HSE predicts that an Os-on-Ga substitution in beta-Ga₂O₃ (lowest-energy structure taken separately for each charge) (remark: the supercell may bias an open shell's anisotropy; not checked against measurements) has a strain derivative of the defect formation energy, dE_f/dε, for biaxial tension in the (001) plane, q = +2, E_F at the VBM of -52 meV/% and a rate of change of formation energy with axial tensile strain, stress applied along [100] only, charge +2, electron chemical potential at the valence band maximum of 9 meV/%.

DD-r2SCAN gives C on Si's site in β-Si3N4 (space group P63/m) (in its lowest form at each charge) (remark: the supercell may bias an open shell's anisotropy; not checked against measurements) a strain derivative of the defect formation energy, dE_f/dε, for biaxial tension in the (001) plane, q = +1, E_F at the VBM of -66 meV/%, a minimum ∂E_form/∂ε over orientations, uniaxial tension along [100] with lateral relaxation, charge state +1, Fermi level at E_v of -76 meV/% and a max. dE_f/dε over orientations (uniaxial stress ∥ [100], tensile ε > 0, q = +1, E_F = E_VBM) of 76 meV/%.

DD-r2SCAN gives a Na-on-Al substitution in alpha-Al₂O₃ (lowest-energy structure taken separately for each charge) (remark: the supercell may bias an open shell's anisotropy; not checked against measurements) a biaxial strain coefficient of the formation energy, (001) plane, tensile strain positive, charge state q = 0 of -231 meV/%, a dE_f/dε for uniaxial stress ∥ [100] (ε > 0 in tension, q = 0, min. over orientations) of -103 meV/% and a highest slope of formation energy vs. tensile strain among defect orientations, uniaxial stress along [100], charge 0 of -57 meV/%.

r²SCAN gives a Cu-on-Si substitution in alpha-quartz SiO₂ (lowest-energy structure taken separately for each charge) (remark: the supercell may bias an open shell's anisotropy; not checked against measurements) a strain derivative of the defect formation energy, dE_f/dε, for biaxial tension in the (001) plane, q = -1, E_F at the VBM of -52 meV/%, a minimum ∂E_form/∂ε over orientations, uniaxial tension along [100] with lateral relaxation, charge state -1, Fermi level at E_v of -30 meV/% and a max. dE_f/dε over orientations (uniaxial stress ∥ [100], tensile ε > 0, q = -1, E_F = E_VBM) of -4 meV/%.